Q: What does PET-OMat-S (machine-learned potential) give for SrCoSi in No. 129?
A: The lowest optical-branch frequency at the BZ center (negative for an imaginary mode) is 82.45 cm-1.

Task: estimate the DFT-PBEsol result for SrNi2In2 in I4/mmm.
Answer: lowest optical-branch frequency at the BZ center (negative for an imaginary mode) 99.60 cm-1, phonon-limited basal-plane resistivity at 300 K 11.58 μΩ cm, phonon resistivity ρph parallel to c at T = 300 K 13.76 μΩ cm, λ 0.291 and electron mean free path at 300 K 9.753 nm

Q: What does DFT-PBEsol give for NbTi2MoB4 in No. 38?
A: The lowest optical-branch frequency at the BZ center (negative for an imaginary mode) is 230.5 cm-1, the λ is 0.225 and the electron mean free path at 300 K is 11.46 nm.

Q: What does PET-OMat-S+D3(BJ) (machine-learned potential) give for ordered In0.75Al0.25As in No. 160 (+1.6% [11-20] uniaxial strain)?
A: The lowest optical-branch frequency at the BZ center (negative for an imaginary mode) is 34.07 cm-1.

Q: What does bond-order (force field) give for Cd3ZnTe4 in Amm2 (+1.5% uniaxial strain along [100])?
A: The lowest optical-branch frequency at the BZ center (negative for an imaginary mode) is 49.31 cm-1.

Q: What does DFT-PBEsol give for Ag2SnGeBr6 in R3 (-4.5% uniaxial strain along [0001], other dimensions held)?
A: The lowest optical-branch frequency at the BZ center (negative for an imaginary mode) is 31.35 cm-1.

Task: estimate the PET-OMAD-S (machine-learned potential) result for Cs2PdSe2 in Immm.
Answer: lowest optical-branch frequency at the BZ center (negative for an imaginary mode) 47.45 cm-1, orientation-averaged phonon thermal conductivity at 300 K 1.499 W/m-K and directionally averaged lattice thermal conductivity at 300 K without isotope scattering 1.507 W/m-K

Task: estimate the DFT-PBEsol result for MgCdZn2Se4 in P-42m.
Answer: lowest optical-branch frequency at the BZ center (negative for an imaginary mode) 51.69 cm-1

Q: What does DFT-HSE06 give for SrMgPdGe2 in I-4m2 (+3% shear strain between [100] and [001])?
A: The lowest optical-branch frequency at the BZ center (negative for an imaginary mode) is 86.73 cm-1.

Q: What does DFT-HSE06 give for ScVN2 in No. 166 (lattice parameters set to ScTiN2 values)?
A: The lowest optical-branch frequency at the BZ center (negative for an imaginary mode) is 181.3 cm-1.

Task: estimate the vdW-DF result for GaBiCl6 in P312.
Answer: lowest optical-branch frequency at the BZ center (negative for an imaginary mode) 32.29 cm-1

Q: What does DFT-PBEsol give for In2Ga2P3Sb in R3m (on the lattice of In2Ga2As3Sb)?
A: The lowest optical-branch frequency at the BZ center (negative for an imaginary mode) is 42.97 cm-1.